We ran HSE06 on r2SCAN geometries on an O atom (bonded to 1 In, 1 Ga and 1 Zn; 2.52 Å from the defect) at interstitial H (charge +1; as a hydroxyl; nearest metals Ga at 2.4 Å, Zn at 2.5 Å, Zn at 2.7 Å, Zn at 2.8 Å and Ga at 2.9 Å) in amorphous InGaZnO4 (remark: such values missed their lab check; a learned potential made the glass; includes a lasting rearrangement of the glass) and found that its ¹⁷O quadrupolar coupling constant C_Q is 5.52 MHz.